First-principles data

formula  symmetry  system  method  result
LaAuPdGe₂  I4̄m2  -  r²SCAN  electronic density of states near the Fermi level (within about 0.2 eV) 0.358 states/eV per atom; polarization-averaged intraband plasma energy 5.374 eV; ħω_p,ab 4.777 eV; bare c-axis plasma frequency ω_p,c 6.403 eV; mean ρ_0 × λ over crystal directions 13.67 10⁻¹⁶ Ω m²; ρ_0λ within the basal plane 17.04 10⁻¹⁶ Ω m²
NbTi₃N₄  Pmmm  -  r²SCAN  electronic density of states near the Fermi level (within about 0.2 eV) 0.399 states/eV per atom
ScPtPd₂  P4/mmm  -  mBEEF  electronic density of states near the Fermi level (within about 0.2 eV) 0.700 states/eV per atom; avg. Fermi velocity v_F 3.770 10⁵ m/s
Al₂In₂N₂PAs  Pmm2  ε_biax = -1% in the (100) plane  TM  electronic density of states near the Fermi level (within about 0.2 eV) 0.245 states/eV per atom; strain energy 1.518 meV/atom; mean in-plane stress (negative in compression) -1.306 GPa
Zn7Al  Fm-3m  -  LDA  electronic density of states near the Fermi level (within about 0.2 eV) 0.267 states/eV per atom
ZrVB₄  P6/mmm  lattice fixed to that of TaVB₄  AM05  electronic density of states near the Fermi level (within about 0.2 eV) 0.284 states/eV per atom
YNiGe₂  Amm2  -  LDA  electronic density of states near the Fermi level (within about 0.2 eV) 0.507 states/eV per atom; avg. Fermi velocity v_F 3.526 10⁵ m/s
ZrAgAl  P-6m2  -1.5% uniaxial strain along [0001]  BLYP  electronic density of states near the Fermi level (within about 0.2 eV) 0.736 states/eV per atom; avg. Fermi velocity v_F 3.360 10⁵ m/s; strain energy 0.829 meV/atom; axial stress under uniaxial loading (tensile positive) -1.123 GPa
TaWVC₃  R3  -  r²SCAN  electronic density of states near the Fermi level (within about 0.2 eV) 0.760 states/eV per atom; polarization-averaged intraband plasma energy 4.524 eV; ħω_p,ab 4.791 eV; bare c-axis plasma frequency ω_p,c 3.937 eV; mean ρ_0 × λ over crystal directions 8.304 10⁻¹⁶ Ω m²; ρ_0λ within the basal plane 7.417 10⁻¹⁶ Ω m²
Ti₂CuSn  P4/mmm  -  GGA-PBEsol  electronic density of states near the Fermi level (within about 0.2 eV) 1.025 states/eV per atom; avg. Fermi velocity v_F 2.919 10⁵ m/s; G_Hill 54.91 GPa; Hill-averaged Young's modulus 144.4 GPa; c11 168.9 GPa; c12 102.3 GPa
TiRuPt  P6₃/mmc  -  WC+SOC  electronic density of states near the Fermi level (within about 0.2 eV) 0.600 states/eV per atom
RuPt  P3̄m1  -  MS-B86bl  electronic density of states near the Fermi level (within about 0.2 eV) 1.266 states/eV per atom; avg. Fermi velocity v_F 3.967 10⁵ m/s